Computed values

Compound, Symmetry, Theory, Remark, Energy of formation [eV per atom]
Ca4IrZn, C2/c, GAM, doubtful: it includes the strain energy of another functional's geometry, 0.03